Calculated properties

At the HSE level, rhombohedral HgLaSbS (space group R-3m, no. 166) ((0001) biaxial strain, ε = -2.4%) shows a calculated Eg (direct) of 0.239 eV.
According to PBE0, cubic CdS (space group F-43m, no. 216) (+2% uniaxial deformation along [110]) has a calculated Eg (direct) of 2.568 eV. As measured, unstrained CdS (sphalerite, F-43m) has a band gap of 2.4 eV.
At the TASK level, HfSn2SSe5 (space group P3m1) (+1.5% uniaxial strain along [1-100], other dimensions held) shows a calculated Eg (direct) of 1.787 eV.
According to evGW@r2SCAN, Cs2Na2HfS4 (space group C222) has a calculated Eg (direct) of 5.658 eV.